HSE06 predicts that the nickel aluminum arsenide Ni$_6$AlAs in P4/mmm has a calculated electronic band gap of 0.00 eV.
HSE06 predicts that the rubidium barium platinum oxide RbBa$_2$PtO$_4$ in I4/mmm has a calculated electronic band gap of 1.52 eV.
HSE06 gives the sodium vanadium iodide NaVI$_4$ in P-1 a calculated electronic band gap of 1.38 eV.
HSE06 gives calcium chromite in Cmcm a calculated electronic band gap of 4.27 eV.
HSE06 gives Co2PdPtGe2 in P4mm a calculated electronic band gap of 0.00 eV.
r2SCAN predicts that V$_7$Ir$_6$ intermetallic in R-3m has a calculated electronic band gap of 0.00 eV.
HSE06 gives AlGeTe in R-3m a calculated electronic band gap of 1.26 eV.
r2SCAN+rVV10 predicts that Sn$_2$PoS$_6$ in P-31m has a calculated electronic band gap of 1.48 eV.